Computed values

CuAl5 (space group No. 65) by PET-MAD-S 1.6 (machine-learned potential) -> volume 15.0 Å³ per atom
BiSbS3 (space group No. 11), 2D sheet, 1L by PBEsol+D3(BJ) (remark: doubtful: it includes the strain energy of another functional's geometry) -> formation energy -0.35 eV per atom